r²SCAN+rVV10 run on orthorhombic cesium bismuth cadmium telluride (CsBiCdTe3) (Cmcm) finished: VB1–VB2 splitting = 0.05 eV
r²SCAN+rVV10 run on SrPdCl6 (R-3m) finished: VB1–VB2 splitting = 0.39 eV
r²SCAN+rVV10 run on tetragonal OsN5H12OCl3 (I4mm) finished: VB1–VB2 splitting = 0.40 eV
r2SCAN meta-GGA run on monoclinic Sr2GeO4 (P2_1/m) finished: VB1–VB2 splitting = 0.28 eV
r2SCAN meta-GGA run on trigonal lithium promethium cobalt hydride (Li2PmCoH8) (P-3m1) finished: VB1–VB2 splitting = 1.05 eV
r²SCAN+rVV10 run on monoclinic Ba2PH (P2_1/c) finished: VB1–VB2 splitting = 0.20 eV
r²SCAN+rVV10 run on triclinic C8H13NO7 (P-1) finished: VB1–VB2 splitting = 0.20 eV
r2SCAN meta-GGA run on monoclinic AlP2O6F (C2/c) finished: VB1–VB2 splitting = 0.11 eV